Formula & Symmetry & Case & Theory & Remark & Result \\
\hline
Zn substituting for Cu at the Σ5 (310)[001] symmetric tilt grain boundary in fcc Cu & - & one Zn atom per 0.20 nm² of boundary, pulled along its normal at 0 K with the lateral lattice held, 40-site bicrystal 3.6 Å across at its narrowest with boundaries 12 Å apart & DFT (PBEsol) & not checked against measurements; usually a few % past an instability & theoretical tensile strength (peak normal stress) 18.6 GPa \\
WSe$_2$ & P6$_3$/mmc, no. 194 & 2H phase, stretched in the [0001] direction, transverse and shear stresses relaxed & rev-vdW-DF2 & the same calculation in r2SCAN+rVV10 missed its lab check & ideal tensile strength σ$_{ideal}$ at the first Cauchy stress maximum 1.53 GPa \\
TiB$_2$ & P6/mmm, no. 191 & structure type AlB$_2$, tensile axis ∥ [2$\bar{1}$$\bar{1}$0], other σ$_{ij}$ = 0 & DFT (r2SCAN) & this method missed its lab check; in r2SCAN an instability sets in before the peak & ideal tensile strength σ$_{ideal}$ at the first Cauchy stress maximum 75.0 GPa; ideal strength to Young's modulus ratio 0.115 \\
RuSi & Pm$\bar{3}$m, no. 221 & pulled along [100] under a steady isostatic pressure of 4 GPa, otherwise free to deform, stress and strain zeroed after pressurization & DFT (PBEsol) & not checked against measurements; in r2SCAN an instability sets in before the peak & ideal tensile strength σ$_{ideal}$ at the first Cauchy stress maximum 28.8 GPa; engineering tensile strain at peak stress 10 % \\
AlCo & Pm$\bar{3}$m, no. 221 & tensile loading in the [221] direction, uniaxial stress state & RPBE & the same calculation in r2SCAN missed its lab check; in r2SCAN an instability sets in before the peak & ideal tensile strength σ$_{ideal}$ at the first Cauchy stress maximum 26.7 GPa \\
Mo & Im$\bar{3}$m, no. 229 & ordered alloy formed by replacing 1 out of every 16 Mo atoms with Zn, Mo$_{15}$Zn (Pm-3m), neutral cell, [100] uniaxial tension with lateral and shear stresses relaxed & RPBE & not checked against measurements; earlier instabilities weren't tested & ideal tensile strength σ$_{ideal}$ at the first Cauchy stress maximum 22.1 GPa; engineering tensile strain at peak stress 12.5 %; ideal tensile strength change (σ$_{alloy}$ − σ$_{host}$)/σ$_{host}$ -19.5 % \\
Os & P63/mmc & in tension along [10-10], other stresses relaxed & DFT (r2SCAN) & this method missed its lab check; in r2SCAN an instability sets in before the peak & ideal tensile strength σ$_{ideal}$ at the first Cauchy stress maximum 53.1 GPa; ideal strength to Young's modulus ratio 0.077 \\
W & Im$\bar{3}$m, no. 229 & ordered alloy formed by replacing 1 out of every 16 W atoms with Se, W$_{15}$Se (Pm-3m), neutral cell, [100] uniaxial tension with lateral and shear stresses relaxed & DFT (r2SCAN) & not checked against measurements; earlier instabilities weren't tested & ideal tensile strength σ$_{ideal}$ at the first Cauchy stress maximum 26.6 GPa; engineering tensile strain at peak stress 15 %; ideal tensile strength change (σ$_{alloy}$ − σ$_{host}$)/σ$_{host}$ -17.6 % \\